Simulation summary

Q: What does BEEF-vdW give for the (10-10) surface of Y2Pt3Cu (space group P63/mmc) (14.1 Å film) (remark: doubtful: it includes the strain energy of another functional's geometry)?
A: The E_surf is 1.55 J/m^2.

Task: estimate the GFN1-xTB (tight binding) result for Ga6P5As (space group C2).
Answer: shear modulus (VRH average) 37.28 GPa, E_VRH 94.38 GPa, νH 0.266, theoretical Vickers hardness (Hv, empirical model) 5.629 GPa, speed of sound (longitudinal, polycrystalline) 5.442 km/s and polycrystalline shear wave velocity 3.073 km/s

Task: estimate the WC result for the (110) facet of Al2La3Mg (space group P4/mmm) (5.3 Å thick film).
Answer: electronic DOS in a window of about ±0.2 eV centered on the Fermi energy 1.107 states/eV per atom

Q: What does HSE06 give for Zn2Na2RbCsS4 (space group C2)?
A: The heat of formation is -1.12 eV/atom.

Q: What does r2SCAN give for the (010) facet of LiSbS (space group P2_1/m) (10.9 Å thick film)?
A: The work function is 4.33 eV.

Q: What does PBEsol give for the (100) facet of Al3Sc5 (space group I4/mmm) (8.7 Å thick film)?
A: The electronic DOS in a window of about ±0.2 eV centered on the Fermi energy is 1.418 states/eV per atom.

Q: What does r2SCAN give for the (110) facet of AlMn2Si (space group P4/mmm) (4.1 Å thick film)?
A: The work function is 4.57 eV.

Task: estimate the PBEsol+DMFT result for the (11-20) facet of MoCrCN (space group P-3m1) (5.5 Å thick film).
Answer: long-time d-shell moment in the paramagnet (maximum over sites) 1.501 Bohr magnetons and largest instantaneous d-shell magnetic moment 2.387 Bohr magnetons

Task: estimate the HSE06 result for the (100) facet of ZnHgMg2S4 (space group I-42m) (5.7 Å thick film).
Answer: valence band maximum below the vacuum level 6.48 eV

Task: estimate the HSE06 result for Ti_Ru (q = 0) (next to 1 Nb and 7 Ti) in Ru6NbTi5 (space group Immm) (24-atom supercell, referenced to the pure elements) (remark: doubtful: it includes the strain energy of another functional's geometry).
Answer: formation energy 2.05 eV

Task: estimate the r2SCAN+SOC result for V_Ru (q = 0) (next to 6 Al, 6 Ru and 2 Ta) in Al5Ru6Ta (space group Cmmm) (36-atom supercell).
Answer: electronic DOS in a window of about ±0.4 eV centered on the Fermi energy 0.592 states/eV per atom

Q: What does r2SCAN give for Sc_Sn (q = 0) in SnScY (space group P4/nmm) (24-atom supercell, referenced to the pure elements)?
A: The formation energy is 3.58 eV.